First-principles data

At the r2SCAN meta-GGA level, Co substitution for Al at the coincidence-lattice interface between NiAl(110) and O-terminated α-quartz SiO2(0001) (Γ = 1/1.74 atoms/nm², 15:8 interface supercell, twisted by 30°, SiO2 lattice strained 2.9% and 0.8%) (remark: not checked against measurements; an idealized interface, with no sites tried inside the SiO2; the partner has distorted) shows a minimum segregation energy over all sites, relative to a substitutional site in bulk NiAl (negative if bound) of -0.21 eV.

According to r2SCAN meta-GGA, S substituting for Ni at the coincidence interface of NiAl(110) with N-terminated wurtzite AlN(000-1) (solute replacing Ni, d = 1.0 Å from the interface plane, solute density 1/0.93 nm⁻², coincidence cell 8:11, twist 12.4°, ε(AlN) = 3.7%, -2.7%) (remark: not checked against measurements; an idealized interface, with no sites tried inside the AlN) has a ΔE_seg from a substitutional site in bulk NiAl (negative = attractive) of -2.29 eV.

According to r2SCAN meta-GGA, Ru substituting for Al at the Σ5 (210)[001] symmetric tilt grain boundary in CsCl-type NiAl (substituting on the most compressed Al site, one solute atom per 0.73 nm²) (remark: not checked against measurements) has a ΔE_seg from a substitutional site in bulk NiAl (negative = attractive) of -0.08 eV.

According to RPBE, Ru substituting for Ni at the coincidence interface of NiAl(110) with Ru(0001) (area per solute 0.93 nm², surface cell ratio 8:15, relative rotation 30°, residual Ru strain -0.2% / -2.2%) (remark: not checked against measurements; an idealized interface, with no sites tried inside the Ru) has a minimum segregation energy over all sites, relative to a substitutional site in bulk NiAl (negative if bound) of -0.11 eV.